| Crystal | Space group | System | Method | Remark | Specific surface energy [J/m²] |
|---|---|---|---|---|---|
| SrCaSi₄ | No. 119 | (100) surface plane, 10.8 Å film | HSE03+SOC | doubtful: it includes the strain energy of another functional's geometry | 0.80 |
| Ir₂PdSi₂ | No. 127 | (100) surface plane, 10.5 Å film | LDA | doubtful: it includes the strain energy of another functional's geometry | 2.47 |
| Nb₄Rh | No. 166 | (112̄0) surface plane, 9.1 Å film | r²SCAN-L | doubtful: it includes the strain energy of another functional's geometry | 2.16 |
| Ba6Mg2In | Fmmm | (100) surface, 12.1 Å film | r²SCAN+SOC | doubtful: it includes the strain energy of another functional's geometry | 0.38 |
| Co₃PtNi₃ | No. 176 | (0001) surface plane, 10.2 Å film | MACE-MPA-0 (machine-learned potential) | - | 1.97 |
| YbPb | No. 123 | (101) surface plane, 11.0 Å film | HSE06 | doubtful: it includes the strain energy of another functional's geometry | 0.55 |
| CoGe₂ | No. 12 | (100) surface plane, 3.6 Å film | r2SCAN | - | 1.11 |
| BeAg2SnTe4 | I-42m | (100) surface, 6.1 Å film | HSE06 | doubtful: it includes the strain energy of another functional's geometry | 0.40 |
| Y₃Ag₂Si₄ | No. 12 | (010) surface plane, 4.2 Å film | PET-OMat-S (machine-learned potential) | - | 1.07 |
| LaRhAl₂ | No. 63 | (110) surface plane, 11.8 Å film | r2SCAN | - | 1.44 |
| NaLuO₂ | No. 166 | (101̄0) surface plane, 9.5 Å film | MACE-MPA-0 (machine-learned potential) | - | 1.64 |
| Pd₂GeSi | No. 99 | (110) surface plane, 4.8 Å film | PET-MAD-S 1.6 (machine-learned potential) | - | 0.73 |
| La₂PtGa | No. 11 | (100) surface plane, 11.4 Å film | r2SCAN | - | 0.92 |
| Pd₄AgSn | No. 12 | (100) surface plane, 16.8 Å film | PET-OMAD-S (machine-learned potential) | - | 1.59 |
| NaPbIrH₆ | No. 216 | (110) surface plane, 7.8 Å film | HISS | doubtful: it includes the strain energy of another functional's geometry | 0.27 |
| Rh₅Zn | No. 123 | (101) surface plane, 5.2 Å film | PBEsol | - | 2.57 |